Computed values

| formula | case | method | remark | result |
|---|---|---|---|---|
| HfCl₄/a-InGaZnO₄ with 6.9 surface OH groups per nm² | adsorbed without dissociation, 0.86/nm² | RPA+rSE@PBEsol//r2SCAN+rVV10 | not checked against measurements; one small patch, and a learned potential made the glass; the surface is metastable, as it has a lower form; a bond of the surface opens | adsorption energy E_ads (negative = exothermic) -2.96 eV |
| a-GaZnO (Ga:Zn = 1:5) | O vacancy (charge +1; the missing O was bonded to 1 Ga and 2 Zn; nearest metals Ga at 1.8 Å, Zn at 2.0 Å, Zn at 2.7 Å, Zn at 2.8 Å and Zn at 2.8 Å) | HSE06 on r2SCAN geometries | not checked against measurements; a learned potential made the glass; this form is never the stable one in HSE06 | standard deviation of the complete electron paramagnetic resonance line shape from hyperfine coupling to indium, gallium and hydrogen nuclei 76.1 mT; square root of the second central moment of the full EPR spectrum due to In, Ga and H hyperfine interactions without the nucleus contributing most 1.0 mT; spin participation ratio (as a fraction of a cell of about 150 atoms) 0.037 |
| transition state (TS) of SiCl₃(CH₂CH₂CH₃)(g) + Si(O)(OSiH₃)₃(g) → SiCl₃(CH₂CH₂CH₂)(g) + Si(OH)(OSiH₃)₃(g) | doublet path; second reactant: a molecular model of a non-bridging oxygen, which is an Si-O radical; surface modeled: silica | ωB97X-D3(BJ) | - | length of the C-H bond being cleaved 1.16 angstrom; Mayer bond order for the C-H bond being cleaved 0.81; O···H separation in the nascent bond 1.49 angstrom; Mayer bond order of the developing oxygen–hydrogen bond 0.19 |
| B1 MgO | N on the O site, charge 0, spin 1/2, about D3d symmetry, nucleus: N with 6 Mg at 2.13 to 2.14 Å, part of the defect and with the most spin | r2SCAN on HSE06 geometries | in a test radical the isotropic part was over 25% off the all-electron value | ¹⁴N Fermi contact hyperfine constant 33.5 MHz; b(¹⁴N) in A∥ = a + 2b 35.4 MHz |
| In-Ga-Zn oxide (amorphous, 5:1:6 metal atomic ratio) | O atom (bonded to 1 In and 2 Zn; to 2 In and 2 Zn without the defect; 3.02 Å from the defect) at an O vacancy holding two H (charge +2; as one H on metal and a hydroxyl; the missing O was bonded to 1 In, 1 Ga and 1 Zn; nearest metals Zn at 1.7 Å, Ga at 2.0 Å, In at 2.8 Å, Zn at 3.3 Å and Zn at 3.3 Å) | DFT (r2SCAN) | such values missed their lab check; a learned potential made the glass | C_Q (e²qQ/h) of ¹⁷O 3.70 MHz; EFG asymmetry parameter η 0.41 |
| cubic Y₂O₃ | F diffusing interstitially, path: the lowest for long-range travel, charge -1 | DFT (r2SCAN) | a rival form or path lies close; not checked against measurements | lowest principal component of the activation elastic dipole tensor, transition state minus the orientation average of the ground state (positive if the crystal expands) -2.3 eV; ΔP2 (ΔP1 ≤ ΔP2 ≤ ΔP3), principal values of the saddle-point elastic dipole minus the orientation-averaged ground-state dipole, positive = expansive 2.4 eV; maximum eigenvalue of the elastic dipole difference P_saddle − ⟨Pgs⟩, with ⟨ ⟩ the average over orientations (positive = expansive) 7.7 eV |
| first intermediate in the aqueous cleavage of the Si-H bond of Si(OSiH3)3-H (a cluster model of silicon's native oxide) by OH⁻ with N(CH3)4⁺ | 3 further explicit waters, etchant at 1 mol/L, its parts already together, associative path; at this point: adduct | B3LYP-D4/C-PCM | - | d(Si–H) for the bond to the leaving group 1.486 angstrom |
| O vacancy near the interface of m-HfO₂(001) on a-SiO₂ | 1.9 Å from interface 2 in a-SiO₂, coordinated by 2 Si | TASK | one site in one model; a nearby site is lower; a lower state of another sort isn't counted; the same calculation in HSE06 missed its lab check | effective Hubbard correlation energy U of the defect at charge +1 -2.64 eV |
| gas-phase reaction YCp3 + H2O → YCp2(OH) + CpH | - | ωB97M(2)//PBE0-D3(BJ) | not checked against measurements | ΔrH(298 K) 27.2 kJ mol⁻¹ |
| α-GaN | Re on the Ga site, total spin moment of 2 μB in the +2 charge state and 1 μB in the +1 charge state | r2SCAN + one-dimensional multiphonon theory with HSE06 coupling | other routes probably dominate; such values missed their lab check badly, and real capture can be far faster | direct MPE hole capture cross section at 300 K (initial charge +1) 1.8e-23 cm² |
| antipolar Pbca phase of ZrO₂ with 6.25% Ti substitution on the cation sublattice | in-plane lattice fixed to the polar phase's (111) plane at +2% biaxial strain, most stable orientation of this phase, one Zr₃₀Ti₂O₆₄ special quasirandom structure | DFT (PBEsol) | not checked against measurements | shortest edge length of the pseudo-cubic unit cell 5.053 angstrom; length of the middle pseudocubic axis 5.095 angstrom; max(apc, bpc, cpc) 5.281 angstrom |
| In-Ga-Zn oxide (amorphous, 1:3:2 metal atomic ratio) | Ga atom (bonded to 4 O; 3.37 Å from the defect) at interstitial H (charge -1; as a hydroxyl; nearest metals Zn at 2.4 Å, In at 2.7 Å, Ga at 2.7 Å, Zn at 2.7 Å and In at 2.8 Å) | DFT (r2SCAN) | not checked against measurements; a learned potential made the glass; metals trap two of the electrons, and in HSE06 such forms are almost never as stable as charge +1; includes a lasting rearrangement of the glass; without the cell's charged background, about 0.2 eV higher per unit of positive charge; with the core hole its sign may differ | Ga 1s BE shift (initial state only) vs. mean Ga BE of the defect-free film 0.10 eV; initial-state Ga 1s core-level binding energy shift relative to the same atom in the defect-free structure -0.01 eV |